Simulation summary

| Compound | Symmetry | Case | Theory | Remark | Result |
|---|---|---|---|---|---|
| Mo3WN8 | P-6m2 | - | r2SCAN | - | conduction-band effective mass 0.59 m₀ |
| triclinic Ag2In2SeSTe2 | P1 | - | HSE06 | - | volume per atom 30.1 Å^3/atom |
| trigonal CaLaPd2As2 (calcium lanthanum palladium arsenide) | P-3m1 | +1.2% uniaxial strain parallel to [11-20] | HSE06 | - | density of states within about 0.2 eV of the Fermi energy 0.213 states/eV per atom; strain energy 1.044 meV/atom; uniaxial stress (tension positive) 1.288 GPa |
| monoclinic LiBiO2 (lithium bismuth oxide) | C2/c | - | r2SCAN | - | minimum optical phonon frequency ω_min at the Γ point (imaginary modes negative) 79.38 cm⁻¹; average lattice thermal conductivity at 300 K 3.163 W m-1 K-1; isotopically pure lattice thermal conductivity κ_pure at 300 K, averaged over x, y and z 3.174 W m-1 K-1 |
| HgZn3S4 | Cm | at 2 GPa | PBEsol+D3(BJ) | - | volume per atom 19.6 Å^3/atom |
| tetragonal CdHgZn2S4 (cadmium mercury zinc sulfide) | I-4 | - | HSE06 | - | minimum optical phonon frequency ω_min at the Γ point (imaginary modes negative) 51.81 cm⁻¹ |
| hexagonal Ta2Nb2MoP5 (tantalum niobium molybdenum phosphide) | P-6m2 | - | r2SCAN | - | formation enthalpy -0.98 eV atom⁻¹ |
| orthorhombic Pt-Rh-Cd compound PtRh2Cd | Cmmm | in the PtRh2Zn lattice | HSE03 | - | density of states within about 0.2 eV of the Fermi energy 0.613 states/eV per atom; mean Fermi velocity ⟨v_F⟩ 5.864 10⁵ m/s |
| hexagonal Hf2GeN | P63/mmc | - | HSE06 | - | incompressibility 182 GPa |
| orthorhombic CoPtSi2 (cobalt platinum silicide) | Pmc21 | - | BEEF-vdW | - | formation enthalpy -0.57 eV atom⁻¹ |
| Ba2GaO3Cl | P4/nmm | - | r2SCAN | without LO-TO splitting | highest phonon wavenumber at q = 0 (without LO–TO splitting) 604 cm⁻¹ |
| monoclinic K2Pd2PtTe4 (potassium palladium platinum telluride) | C2/m | - | PET-OMAD-S (machine-learned potential) | doubtful: the cell and its end members may not have kept one structure | mixing energy relative to K2Pt3Te4 and K2Pd3Te4 in the Fmmm structure -0.820 meV/atom |